DFT results

revTPSS run on Hf2ZrGeO8 [I-42m] (remark: doubtful: it includes the strain energy of another functional's geometry) finished: ΔH_f = -3.06 eV per atom
DFT (r2SCAN) run on rhombohedral TlKI2 [R-3m], under 4 GPa pressure finished: average electron effective mass = 0.37 m₀
DFT (PBEsol) run on HfZrCo2Pd2Zn2 [P-4m2] finished: density of electronic states g(E) within roughly 0.2 eV on either side of the Fermi level = 0.634 states/eV per atom
PET-MAD-S 1.6 (machine-learned potential) run on orthorhombic U4B3C5 [Pmm2], uniaxially strained by +1.2% along [100] finished: cell volume per atom = 11.4 A^3/atom